When Cs2SiF6 (Fm-3m) is calculated with PBE+D3, the B0 is 21 GPa.
When indium aluminum arsenide (InAlAs2) (P3m1, trigonal) is calculated with GGA-PBEsol, the B0 is 63 GPa.
We ran GFN1-xTB (tight binding) on Ga7P4As3 (R3m) and found that its B0 is 63 GPa.
We ran EAM (force field) on TiCuAl intermetallic (P3m1, trigonal) and found that its B0 is 89 GPa.
When Ag (Fm-3m) is calculated with r²SCAN, the B0 is 104 GPa. Experimentally, Ag (Fm-3m) has a bulk modulus of 103.6 GPa (single crystal, from (C11+2C12)/3, ultrasonic).
When WCoAl10 intermetallic (R-3, rhombohedral) is calculated with PET-OMat-S (machine-learned potential), the B0 is 115 GPa.
We ran RPBE on β-brass (CuZn) (Pm-3m) and found that its B0 is 101 GPa. As measured, it has a bulk modulus of 116.2 GPa (298 K, adiabatic).
We ran revPBE+D3 on Cd3S2Se (Imm2, orthorhombic) and found that its B0 is 55 GPa.